DFT results

When RhIr2Zn8 [Immm] is calculated with r2SCAN meta-GGA, the nearest neighbours (Zn–Zn) is 2.52 Å, the nearest neighbours (Ir–Zn) is 2.58 Å and the nearest neighbours (Rh–Zn) is 2.59 Å.

We ran r2SCAN meta-GGA on NiAuBi3 [C2/m] and found that its nearest neighbours (Ni–Ni) is 2.65 Å, its nearest neighbours (Ni–Bi) is 2.72 Å and its nearest neighbours (Au–Bi) is 2.87 Å.

We ran r2SCAN meta-GGA on MnPd5Au6 [Cmmm] and found that its nearest neighbours (Pd–Au) is 2.79 Å, its nearest neighbours (Mn–Au) is 2.82 Å and its nearest neighbours (Mn–Pd) is 2.82 Å.

When Sr3Mg4Ge4 [Immm] is calculated with r2SCAN meta-GGA, the nearest neighbours (Ge–Ge) is 2.66 Å, the nearest neighbours (Mg–Ge) is 2.79 Å and the nearest neighbours (Sr–Ge) is 3.23 Å.

We ran r2SCAN+rVV10 on RbAgScBr5 [C2/c] and found that its nearest neighbours (Sc–Br) is 2.62 Å, its nearest neighbours (Ag–Br) is 2.67 Å and its nearest neighbours (Rb–Br) is 3.34 Å.

We ran r2SCAN+rVV10 on LiCu5Br12 [C2/m] and found that its nearest neighbours (Cu–Br) is 2.35 Å and its nearest neighbours (Li–Br) is 2.56 Å.

When Nb4S9Br8 [I4mm] is calculated with r2SCAN+rVV10, the nearest neighbours (S–S) is 2.05 Å, the nearest neighbours (Nb–S) is 2.47 Å and the nearest neighbours (Nb–Br) is 2.49 Å.

We ran r2SCAN meta-GGA on Ba6RhAg [R-3] and found that its nearest neighbours (Ba–Rh) is 3.08 Å and its nearest neighbours (Ba–Ag) is 3.39 Å.

When Li4MgBr6 [Cc] is calculated with r2SCAN+rVV10, the nearest neighbours (Li–Br) is 2.45 Å and the nearest neighbours (Mg–Br) is 2.47 Å.

We ran r2SCAN meta-GGA on Ti11Rh4Pd9 [Cmmm] and found that its nearest neighbours (Ti–Rh) is 2.56 Å, its nearest neighbours (Ti–Pd) is 2.58 Å, its nearest neighbours (Rh–Pd) is 2.77 Å and its nearest neighbours (Ti–Ti) is 2.80 Å.

When LaAg2Sn2 [P21/m] is calculated with r2SCAN meta-GGA, the nearest neighbours (Ag–Sn) is 2.65 Å and the nearest neighbours (La–Sn) is 3.47 Å.

When NiPtCuSn [Pmmm] is calculated with r2SCAN meta-GGA, the nearest neighbours (Ni–Sn) is 2.68 Å and the nearest neighbours (Pt–Cu) is 2.68 Å.

When NaCdMnCl5 [C2/c] is calculated with r2SCAN+U+rVV10, the nearest neighbours (Mn–Cl) is 2.35 Å, the nearest neighbours (Cd–Cl) is 2.57 Å and the nearest neighbours (Na–Cl) is 2.77 Å.

When MgCoRhSi [F-43m] is calculated with r2SCAN meta-GGA, the nearest neighbours (Co–Si) is 2.53 Å, the nearest neighbours (Mg–Co) is 2.53 Å and the nearest neighbours (Mg–Rh) is 2.53 Å.

When Ti6InBi [Amm2] is calculated with r2SCAN meta-GGA, the nearest neighbours (Ti–Ti) is 2.73 Å, the nearest neighbours (Ti–In) is 2.89 Å and the nearest neighbours (Ti–Bi) is 2.91 Å.

We ran r2SCAN meta-GGA on Ca3ZrZn4 [P4/mmm] and found that its nearest neighbours (Zr–Zn) is 2.89 Å and its nearest neighbours (Ca–Zn) is 3.10 Å.

We ran r2SCAN+rVV10 on CoPaTe2 [P1] and found that its nearest neighbours (Co–Pa) is 2.07 Å and its nearest neighbours (Co–Te) is 2.55 Å.

When V3MoRu2 [P4/mmm] is calculated with r2SCAN meta-GGA, the nearest neighbours (V–Mo) is 2.60 Å and the nearest neighbours (V–Ru) is 2.60 Å.

When RbLiFe2Br8 [C2/m] is calculated with r2SCAN+U+rVV10, the nearest neighbours (Fe–Br) is 2.34 Å, the nearest neighbours (Li–Br) is 2.66 Å and the nearest neighbours (Rb–Br) is 3.43 Å.

We ran r2SCAN+rVV10 on NaLiAl2Te4 [I-4] and found that its nearest neighbours (Al–Te) is 2.61 Å, its nearest neighbours (Li–Te) is 2.85 Å and its nearest neighbours (Na–Te) is 3.01 Å.

When C16H15NO4S [P-1] is calculated with r2SCAN+rVV10, the nearest neighbours (H–O) is 0.98 Å, the nearest neighbours (H–N) is 1.03 Å, the nearest neighbours (C–H) is 1.08 Å, the nearest neighbours (C–O) is 1.23 Å, the nearest neighbours (C–C) is 1.38 Å and the nearest neighbours (O–S) is 1.51 Å.

When TaVW [Imma] is calculated with r2SCAN meta-GGA, the nearest neighbours (V–V) is 2.55 Å, the nearest neighbours (V–W) is 2.57 Å and the nearest neighbours (Ta–W) is 3.01 Å.

When Ra2Ca2Sb2O [I4/mmm] is calculated with r2SCAN+rVV10, the nearest neighbours (Ca–O) is 2.47 Å, the nearest neighbours (Ra–O) is 2.99 Å and the nearest neighbours (Ca–Sb) is 3.32 Å.

When FeMoO4F [P4/nmm] is calculated with r2SCAN+U, the nearest neighbours (Mo–O) is 1.76 Å and the nearest neighbours (Fe–F) is 1.97 Å.